Calculated properties

crystal; case; functional; ground-state q_Bader(O) [e]; Bader atomic charge q(O) in the core-hole final state, hole charge counted [e]
α-cristobalite SiO2(101) with 4.9 Q³ silanols/nm²; "surface O atom (bonded to H and Si, and to Hf of the adsorbate; donating an H bond to Br; 0.3 Å below the adsorbate-free surface's top heavy atom) beside intact adsorbed HfBr4, at a coverage of 0.61/nm²"; r2SCAN on r2SCAN+rVV10 geometries; -1.47; -0.94